Simulation summary

| Formula | Symmetry | Case | Functional | Remark | Result |
|---|---|---|---|---|---|
| Ta4SbC2As | P-6m2 | - | SOGGA | - | atomic volume 14.6 Å³/atom |
| Rb2CdFCl3 | Immm | - | SevenNet-l3i5 (machine-learned potential) | - | atomic volume 29.1 Å³/atom |
| V5Ni | Cmmm | on the lattice of V5Pt | r2SCAN | - | nearest-neighbor distance averaged over all atoms 2.543 Å; ⟨d_NN⟩ (Ni site, 14-fold coordination) 2.768 Å |
| KNaC2N2 | C2/c | - | vdW-DF3-opt1 | doubtful | hole effective mass m_h* harmonically averaged over directions 3.496 m_e |
| MnFeNi10 | C2/m | - | HSE06 | - | calculated energy gap 0.00 eV |
| ThCr2Si2-type ScCo2Si2 | - | - | r2SCAN | - | ρ(300 K) 13.9 μΩ cm |
| ordered Mg0.6Zn0.4S0.6Se0.4 | R3m | -2.25% [1-100] uniaxial strain | M05-2X | - | calculated E_g^dir 5.463 eV |
| Sn3Pt2S8Se2 | P3m1 | -1.5% [11-20] uniaxial strain | r2SCAN+rVV10+SOC | - | strain energy 2.147 meV atom⁻¹; uniaxial stress σ (positive in tension) -2.104 GPa |
| HfMoB4 | P6/mmm | - | PET-OMAD-S (machine-learned potential) | - | elastic stiffness coefficient c44 214.7 GPa; Poisson's ratio from the Hill-averaged bulk and shear moduli 0.211; polycrystalline longitudinal sound velocity 7.238 km/s; transverse elastic wave velocity in the polycrystal 4.382 km/s; Debye temperature from elastic wave velocities 690.4 K |
| BaMg2SeS2 | Immm | -1.5% uniaxial strain along [001] | HSE06 | - | calculated energy gap 2.72 eV |
| Ge2SiC | Pmm2 | under biaxial strain of +3% in the (001) plane, other dimensions fixed | r2SCAN+D3(BJ)-ATM | doubtful: the k-mesh, or the interpolation on it, may be too coarse | strain energy 21.86 meV atom⁻¹; ⟨σ_∥⟩ (tension positive) 6.936 GPa |
| AgAuAl2Se4 | I-4 | - | r2SCAN | - | D_calc 5.740 g/cm^3; nearest-neighbor distance averaged over all atoms 2.460 Å; lattice constant a 5.946 Å; unit-cell parameter c 11.04 Å; average bond length from Al to its 4 closest atoms 2.400 Å |